DFT results

At the r²SCAN+rVV10 level, Ba(O<sub>2</sub>)F<sub>3</sub> in P-1, triclinic shows a first moment of the normalized barium partial phonon density of states of 104 cm^-1, a first moment of the normalized oxygen partial phonon density of states of 438 cm^-1 and a first moment of the normalized fluorine partial phonon density of states of 208 cm^-1.
According to r²SCAN, Sr5Co2N4 in P4/ncc has a first moment of the normalized strontium partial phonon density of states of 127 cm^-1, a first moment of the normalized cobalt partial phonon density of states of 204 cm^-1 and a first moment of the normalized nitrogen partial phonon density of states of 382 cm^-1.
According to r²SCAN, SrCaZnN<sub>2</sub> in I4mm, tetragonal has a first moment of the normalized strontium partial phonon density of states of 148 cm^-1, a first moment of the normalized calcium partial phonon density of states of 182 cm^-1, a first moment of the normalized zinc partial phonon density of states of 186 cm^-1 and a first moment of the normalized nitrogen partial phonon density of states of 402 cm^-1.
According to r²SCAN+rVV10, RbCaSb in P4/nmm, tetragonal has a first moment of the normalized rubidium partial phonon density of states of 58 cm^-1, a first moment of the normalized calcium partial phonon density of states of 168 cm^-1 and a first moment of the normalized antimony partial phonon density of states of 88 cm^-1.
According to r²SCAN+rVV10, EuIBr in Pnma, orthorhombic has a first moment of the normalized europium partial phonon density of states of 72 cm^-1, a first moment of the normalized iodine partial phonon density of states of 75 cm^-1 and a first moment of the normalized bromine partial phonon density of states of 109 cm^-1.
At the r²SCAN+rVV10 level, Ca<sub>2</sub>ZnSb<sub>2</sub> in Ibam, orthorhombic shows an average phonon frequency of 129 cm^-1, a T<sub>D</sub> derived from the average phonon frequency of 247 K, a largest phonon DOS gap of 0 cm^-1, a zero-point energy of 24.0 meV per atom and a heat capacity per unit mass at constant volume and 298 K of 0.309 J/(g K).
According to r²SCAN+rVV10, MgH<sub>2</sub>P<sub>2</sub>O<sub>6</sub>·4H<sub>2</sub>O in P-1, triclinic has a first moment of the normalized magnesium partial phonon density of states of 326 cm^-1, a first moment of the normalized hydrogen partial phonon density of states of 1670 cm^-1, a first moment of the normalized phosphorus partial phonon density of states of 594 cm^-1 and a first moment of the normalized oxygen partial phonon density of states of 450 cm^-1.
According to r²SCAN, Eu<sub>2</sub>FeH<sub>6</sub> in Fm-3m, cubic has a first moment of the normalized europium partial phonon density of states of 93 cm^-1, a first moment of the normalized iron partial phonon density of states of 237 cm^-1 and a first moment of the normalized hydrogen partial phonon density of states of 1063 cm^-1.
At the r²SCAN level, Sr(OH)Br in C2/m, monoclinic shows a first moment of the normalized strontium partial phonon density of states of 122 cm^-1, a first moment of the normalized oxygen partial phonon density of states of 353 cm^-1, a first moment of the normalized hydrogen partial phonon density of states of 1565 cm^-1 and a first moment of the normalized bromine partial phonon density of states of 85 cm^-1.
According to r²SCAN, Zr<sub>2</sub>FePdSb<sub>2</sub> in I-42d, tetragonal has a first moment of the normalized zirconium partial phonon density of states of 174 cm^-1, a first moment of the normalized iron partial phonon density of states of 220 cm^-1, a first moment of the normalized palladium partial phonon density of states of 154 cm^-1 and a first moment of the normalized antimony partial phonon density of states of 149 cm^-1.
At the r²SCAN level, SrMgP<sub>3</sub>O<sub>2</sub>N<sub>5</sub> in P2<sub>1</sub>/c, monoclinic shows a first moment of the normalized strontium partial phonon density of states of 116 cm^-1, a first moment of the normalized magnesium partial phonon density of states of 314 cm^-1, a first moment of the normalized phosphorus partial phonon density of states of 600 cm^-1, a first moment of the normalized oxygen partial phonon density of states of 497 cm^-1 and a first moment of the normalized nitrogen partial phonon density of states of 656 cm^-1.
According to r²SCAN, CaIrO<sub>4</sub> in P2<sub>1</sub>, monoclinic has an average phonon frequency of 358 cm^-1, a T<sub>D</sub> derived from the average phonon frequency of 686 K, a largest phonon DOS gap of 107 cm^-1, a zero-point energy of 66.5 meV per atom and a heat capacity per unit mass at constant volume and 298 K of 0.386 J/(g K).
At the r²SCAN+rVV10 level, YSc<sub>2</sub>In<sub>3</sub>Se<sub>6</sub> in C2/m, monoclinic shows a first moment of the normalized yttrium partial phonon density of states of 143 cm^-1, a first moment of the normalized scandium partial phonon density of states of 191 cm^-1, a first moment of the normalized indium partial phonon density of states of 51 cm^-1 and a first moment of the normalized selenium partial phonon density of states of 126 cm^-1.
At the r²SCAN level, Na<sub>3</sub>B<sub>20</sub> in Cmmm, orthorhombic shows a first moment of the normalized sodium partial phonon density of states of 161 cm^-1 and a first moment of the normalized boron partial phonon density of states of 677 cm^-1.
According to r²SCAN+U, CoSc2O4 in Fd-3m has a first moment of the normalized cobalt partial phonon density of states of 190 cm^-1, a first moment of the normalized scandium partial phonon density of states of 293 cm^-1 and a first moment of the normalized oxygen partial phonon density of states of 431 cm^-1.
At the r²SCAN+rVV10 level, Ba2SnS4 in P21/c shows a first moment of the normalized barium partial phonon density of states of 80 cm^-1, a first moment of the normalized tin partial phonon density of states of 152 cm^-1 and a first moment of the normalized sulfur partial phonon density of states of 209 cm^-1.
According to r²SCAN, NaCdPO<sub>4</sub> in Pnma, orthorhombic has a first moment of the normalized sodium partial phonon density of states of 203 cm^-1, a first moment of the normalized cadmium partial phonon density of states of 129 cm^-1, a first moment of the normalized phosphorus partial phonon density of states of 631 cm^-1 and a first moment of the normalized oxygen partial phonon density of states of 491 cm^-1.
According to r²SCAN, AgNbS<sub>3</sub> in Cmcm, orthorhombic has an average phonon frequency of 220 cm^-1, a T<sub>D</sub> derived from the average phonon frequency of 422 K, a largest phonon DOS gap of 0 cm^-1, a zero-point energy of 40.9 meV per atom and a heat capacity per unit mass at constant volume and 298 K of 0.376 J/(g K).
At the r²SCAN level, ZnRh<sub>2</sub>Se<sub>4</sub> in Fd-3m, cubic shows a first moment of the normalized zinc partial phonon density of states of 136 cm^-1, a first moment of the normalized rhodium partial phonon density of states of 193 cm^-1 and a first moment of the normalized selenium partial phonon density of states of 182 cm^-1.
At the r²SCAN level, La<sub>2</sub>Ta<sub>2</sub>O<sub>7</sub>F<sub>2</sub> in C2/m, monoclinic shows a first moment of the normalized lanthanum partial phonon density of states of 139 cm^-1, a first moment of the normalized tantalum partial phonon density of states of 190 cm^-1, a first moment of the normalized oxygen partial phonon density of states of 429 cm^-1 and a first moment of the normalized fluorine partial phonon density of states of 244 cm^-1.
According to r²SCAN+rVV10, TlYSe2 in R-3m has a first moment of the normalized thallium partial phonon density of states of 44 cm^-1, a first moment of the normalized yttrium partial phonon density of states of 140 cm^-1 and a first moment of the normalized selenium partial phonon density of states of 128 cm^-1.
At the r²SCAN level, LaInTeO6 in P-31c shows a first moment of the normalized lanthanum partial phonon density of states of 119 cm^-1, a first moment of the normalized indium partial phonon density of states of 178 cm^-1, a first moment of the normalized tellurium partial phonon density of states of 257 cm^-1 and a first moment of the normalized oxygen partial phonon density of states of 436 cm^-1.
According to r²SCAN, LaCoC<sub>2</sub> in Cc, monoclinic has an average phonon frequency of 386 cm^-1, a T<sub>D</sub> derived from the average phonon frequency of 740 K, a largest phonon DOS gap of 749 cm^-1, a zero-point energy of 71.8 meV per atom and a heat capacity per unit mass at constant volume and 298 K of 0.340 J/(g K).
At the r²SCAN level, Heusler Ni<sub>2</sub>ZnGe shows a first moment of the normalized nickel partial phonon density of states of 139 cm^-1, a first moment of the normalized zinc partial phonon density of states of 172 cm^-1 and a first moment of the normalized germanium partial phonon density of states of 167 cm^-1.